First-principles data

Compound; Space group; System; Functional; Remark; Result; measured
Al3BaH3Ra2Si3; R3; -; DFT-PBEsol; -; formation energy -0.42 eV per atom; -
LaPdPtScZn4; Amm2; -; vdW-DF-C09; -; density of states N(E) averaged over approximately E_F ± 0.2 eV 0.591 states/eV per atom; -
Ni6Ti7; R-3m; +0.75% isotropic strain within the (0001) plane; DFT (r2SCAN); -; "cell length a 4.872 Å; c-axis length 25.74 Å; D_calc 6.468 g/cm3; average nearest-neighbor distance 2.512 Å; shortest Ni–neighbor distance in the first coordination shell 2.394 Å; maximum first-shell bond length around nickel 2.967 Å"; -
CaInSn; P6_3/mmc; under 2 GPa pressure; DFT (r2SCAN); -; dilatation ΔV/V -4.237 %; -
BiGa; Pm-3m; -; DFT (LDA); -; mean atomic volume 23.8 A^3/atom; -
LiAgAuTaTe4; P222; -; PET-OMAD-S (machine-learned potential); -; lowest q = 0 optical phonon frequency ν_opt (minus sign if imaginary) 31.46 cm^-1; -
Bi3FeLa2Rh4; P-4m2; -; r2SCAN+SOC; not the ground state; "density of states N(E) averaged over approximately E_F ± 0.2 eV 0.623 states/eV per atom; maximum atom-resolved spin moment 3.187 Bohr magnetons; largest orbital moment magnitude on any atom 0.080 Bohr magnetons"; -
K2LiP2Rb3; R-3m; -; mBJ; -; effective mass of electrons 0.30 m₀; -
IrSn8; P-62m; -; AM05; -; density of states N(E) averaged over approximately E_F ± 0.2 eV 0.479 states/eV per atom; -
Al3MnNi2Y3; P-62m; ↑↑ spin arrangement; DFT (r2SCAN); -; maximum atom-resolved spin moment 3.259 Bohr magnetons; -
Co; Pm-3n; -; DFT (r2SCAN); -; "density of states N(E) averaged over approximately E_F ± 0.2 eV 1.087 states/eV per atom; DOS spin polarization near E_F -76.67 %; maximum atom-resolved spin moment 1.928 Bohr magnetons"; Co (P63/mmc): ordered moment = 1.72 μB (for Co, 0 K, neutron diffraction)
AlInBi4Se8; P2/m; -; DFT-PBEsol; doubtful: it relaxed to a cell whose proportions differ from the given one's by over 8%; density of states N(E) averaged over approximately E_F ± 0.4 eV 0.402 states/eV per atom; -